We ran DFT-r2SCAN on CsSb4F13 in I-4 and found that its distance to the next valence band is 0.20 eV.
We ran r2SCAN+rVV10 on NiN2Se2 in C2/m and found that its nearest neighbours (N–N) is 1.09 Å and its nearest neighbours (Ni–Se) is 2.37 Å.